{"compound": "LiMn2O4", "space_group": "C2/m", "system": "(100) surface, ending in Li over 2 O and, on the other side, ending in Mn2O4 over Li", "method": "r2SCAN+U", "mean surface energy γ [J m-2]": 0.81, "offset of occupied surface levels above the VB edge [eV]": 0.21, "mean tensile surface stress τ (in-plane average) [N/m]": -0.2}
{"compound": "1:2 ordered perovskite barium magnesium tantalate(101̄0)", "system": "terminated by half a plane of BaMgO over 2 O", "method": "r²SCAN", "mean surface energy γ [J m-2]": 1.26, "offset of occupied surface levels above the VB edge [eV]": 0.19, "mean tensile surface stress τ (in-plane average) [N/m]": -0.1}